Simulation summary

| Formula | Case | Method | Remark | log10 of the net rate per site in s⁻¹ at 150 °C, ignoring competing reactions | log10 of the net rate per site in s⁻¹ at 250 °C, ignoring competing reactions | log10 of the net rate per site in s⁻¹ at 350 °C, ignoring competing reactions | log10 of the net rate per site in s⁻¹ at 450 °C, ignoring competing reactions |
|---|---|---|---|---|---|---|---|
| bare (111) face of copper | reaction C2H5O* → C2H4O + H* at a full inhibitor layer of ethanol (bound by EtOH → C2H5O* + ½ H2; 4.7 per nm²), supercell area of 1.48 nm² | transition-state theory on optB88-vdW//r2SCAN+rVV10 | r2SCAN+rVV10 missed its lab check on layers' densities and losses | 3.3 | 5.3 | 6.6 | 7.6 |